Computed values

the second transition state in the aqueous cleavage of the Sc-O bond of Sc(OH)2(H2O)-OSi(OH)3 (a cluster model of a silicate of Sc) by H3PO4, 3 further explicit waters, etchant at 1 mol/L, a path on which the metal first binds the new group; at this point: H transfer | B3LYP-D4/C-PCM | Sc-O distance (bond to the leaving group): 2.198 Å | magnitude of the imaginary frequency: 604 cm-1
the third transition state in the aqueous cleavage of the Sc-O bond of ScF2(H2O)-OSc(OH)2(H2O) (a cluster model of Sc2O3) by H2O2 (keeping its O-O bond), 3 further explicit waters, etchant at 1 mol/L, a path on which the metal first binds the new group; at this point: H transfer | B3LYP-D4/C-PCM | Sc-O distance (bond to the leaving group): 2.104 Å | magnitude of the imaginary frequency: 563 cm-1